orthorhombic Sr4Pt3Ag [Pmm2, no. 25] was studied in DFT-r2SCAN, where its mean Bader charge (Sr) equals 1.34 e, its mean Bader charge (Pt) equals -1.49 e and its mean Bader charge (Ag) equals -0.92 e. Within DFT-r2SCAN, hexagonal Ta4AuC2P [P-6m2, no. 187] is found to have a mean Bader charge (Ta) of 1.66 e, a mean Bader charge (Au) of -1.18 e, a mean Bader charge (C) of -2.04 e and a mean Bader charge (P) of -1.37 e. NbPCl10 [P-1] was studied in r²SCAN+rVV10, where its mean Bader charge (Nb) equals 2.47 e, its mean Bader charge (P) equals 3.00 e and its mean Bader charge (Cl) equals -0.55 e. Within DFT-r2SCAN, orthorhombic CaMgGa4 [Immm, no. 71] is found to have a mean Bader charge (Ca) of 1.33 e, a mean Bader charge (Mg) of 1.55 e and a mean Bader charge (Ga) of -0.72 e.